With PBEsol, we obtain for the (010) surface plane of In3P2Sb in Imm2 (6.4 Å film) a surface energy of 0.68 J/m².
With PBEsol, we obtain for Al3Pb in Pm-3m (remark: doubtful) a density of states within about 0.4 eV of the Fermi level of 0.479 states/eV per atom.
Calculations on the (0001) surface plane of hexagonal GeO2 (5.7 Å film) with r2SCAN+SOC yield a calculated band gap of 2.39 eV. Measurements on bulk GeO2 (hexagonal, quartz type, P3121) find a band gap of 6.6 eV.
With rigid-ion Morse (force field), we obtain for the (010) surface plane of MnCa3O4 in C2/m (8.3 Å film) a surface energy of 1.48 J/m².
With PBE, we obtain for O substituting for N in wurtzite AlN in P63mc (1 in 24) a lattice constant a of 3.137 Å, a lattice constant c of 5.041 Å, a mean distance from the doped site to its 4 nearest neighbours of 1.971 Å and a change in volume per atom of 0.865 %.
Calculations on an isolated sheet of Sc2SeTe2 with PBE (remark: doubtful) yield an ionization energy of 5.42 eV.
Calculations on Fe_{Pd} in Al8Pd4Th in C2/m (1 in 8) with PBEsol yield a substitution energy of 1.11 eV.
With PBEsol, we obtain for the (100) surface plane of Pt2Si in I4/mmm (9.8 Å film) a density of states within about 0.2 eV of the Fermi level of 0.420 states/eV per atom.